{"formula": "tetragonal Mg4Pd3In", "sg": "P4/mmm", "xc": "r²SCAN", "crystal density [g/cm^3]": 6.450, "mean nearest-neighbour distance [Å]": 2.773, "unit-cell edge length a [Å]": 4.464, "lattice constant c [Å]": 6.864, "mean distance between the Pd site and its first-shell neighbors [Å]": 2.880}
{"formula": "tetragonal SrCaLa2Cu", "sg": "P4/mmm", "xc": "r²SCAN", "crystal density [g/cm^3]": 3.997, "mean nearest-neighbour distance [Å]": 3.130, "unit-cell edge length a [Å]": 5.760, "lattice constant c [Å]": 5.874, "⟨dNN⟩ (Cu site, 6-fold coordination) [Å]": 2.899}
{"formula": "Sc6BiSb3Te2", "sg": "C2", "xc": "r²SCAN", "crystal density [g/cm^3]": 5.909, "mean nearest-neighbour distance [Å]": 2.917, "unit-cell edge length a [Å]": 7.228, "lattice parameter b [Å]": 12.54, "lattice constant c [Å]": 7.229, "β (conventional cell) [deg]": 109.4}
{"formula": "NbPd", "sg": "Pmma", "xc": "r²SCAN", "crystal density [g/cm^3]": 10.24, "mean nearest-neighbour distance [Å]": 2.791, "unit-cell edge length a [Å]": 4.581, "lattice parameter b [Å]": 2.795, "lattice constant c [Å]": 5.047, "⟨dNN⟩ (Pd site, 12-fold coordination) [Å]": 2.834}
{"formula": "Ga2B2NAs3", "sg": "Cm", "xc": "r²SCAN", "crystal density [g/cm^3]": 5.431, "mean nearest-neighbour distance [Å]": 2.004, "unit-cell edge length a [Å]": 11.66, "lattice parameter b [Å]": 3.476, "lattice constant c [Å]": 6.128, "β (conventional cell) [deg]": 100.0}
{"formula": "WRu2Ge", "sg": "P4/mmm", "xc": "r²SCAN", "crystal density [g/cm^3]": 13.55, "mean nearest-neighbour distance [Å]": 2.600, "unit-cell edge length a [Å]": 2.897, "lattice constant c [Å]": 6.699, "⟨dNN⟩ (Ge site, 8-fold coordination) [Å]": 2.551}
{"formula": "tetragonal AlO", "sg": "I4/mmm", "xc": "r²SCAN", "crystal density [g/cm^3]": 2.804, "mean nearest-neighbour distance [Å]": 1.916, "unit-cell edge length a [Å]": 3.505, "lattice constant c [Å]": 8.290, "⟨dNN⟩ (Al site, 4-fold coordination) [Å]": 1.916}
{"formula": "orthorhombic YMnAl2", "sg": "Cmcm", "xc": "r²SCAN", "crystal density [g/cm^3]": 4.243, "mean nearest-neighbour distance [Å]": 2.714, "unit-cell edge length a [Å]": 4.359, "lattice parameter b [Å]": 10.50, "lattice constant c [Å]": 6.767, "⟨dNN⟩ (Mn site, 9-fold coordination) [Å]": 2.802}
{"formula": "trigonal AgAu2Cu9", "sg": "P-3m1", "xc": "r²SCAN", "crystal density [g/cm^3]": 11.44, "mean nearest-neighbour distance [Å]": 2.622, "unit-cell edge length a [Å]": 5.284, "lattice constant c [Å]": 6.448, "⟨dNN⟩ (Ag site, 12-fold coordination) [Å]": 2.642}
{"formula": "tetragonal PtNi2Ga", "sg": "P4/mmm", "xc": "r²SCAN", "crystal density [g/cm^3]": 12.70, "mean nearest-neighbour distance [Å]": 2.589, "unit-cell edge length a [Å]": 3.661, "lattice constant c [Å]": 3.728, "⟨dNN⟩ (Pt site, 12-fold coordination) [Å]": 2.605}
{"formula": "ReO3-type CaZrF6", "case": "+1.6% biaxial strain in the (001) plane", "xc": "r²SCAN", "crystal density [g/cm^3]": 2.546, "mean nearest-neighbour distance [Å]": 2.050, "minimum first-shell distance around Ca [Å]": 2.242, "longest center-to-vertex distance in the Ca coordination polyhedron [Å]": 2.308, "strain component in the direction normal to (001) [%]": -0.208}
{"formula": "Mg2HgZnTe4", "sg": "P3m1", "xc": "r²SCAN", "crystal density [g/cm^3]": 5.211, "mean nearest-neighbour distance [Å]": 2.751, "unit-cell edge length a [Å]": 4.521, "lattice constant c [Å]": 14.86, "⟨dNN⟩ (Te site, 4-fold coordination) [Å]": 2.775}
{"formula": "HfSnO4", "sg": "P21/m", "xc": "GGA-PBEsol", "crystal density [g/cm^3]": 4.916, "mean nearest-neighbour distance [Å]": 1.973, "unit-cell edge length a [Å]": 6.457, "lattice parameter b [Å]": 4.000, "lattice constant c [Å]": 9.448, "β (conventional cell) [deg]": 90.01}
{"formula": "LaY4Au", "sg": "P4/mmm", "xc": "GGA-PBEsol", "crystal density [g/cm^3]": 6.662, "mean nearest-neighbour distance [Å]": 3.303, "unit-cell edge length a [Å]": 3.601, "lattice constant c [Å]": 13.29, "⟨dNN⟩ (Au site, 8-fold coordination) [Å]": 3.061}
{"formula": "cubic Ta2WIr", "sg": "Fm-3m", "xc": "r²SCAN", "crystal density [g/cm^3]": 18.70, "mean nearest-neighbour distance [Å]": 2.771, "unit-cell edge length a [Å]": 6.400, "⟨dNN⟩ (Ir site, 8-fold coordination) [Å]": 2.771}
{"formula": "tetragonal AgInSnSe4", "sg": "I-4", "xc": "r²SCAN", "crystal density [g/cm^3]": 5.435, "mean nearest-neighbour distance [Å]": 2.581, "unit-cell edge length a [Å]": 5.939, "lattice constant c [Å]": 11.39, "⟨dNN⟩ (Se site, 3-fold coordination) [Å]": 2.613}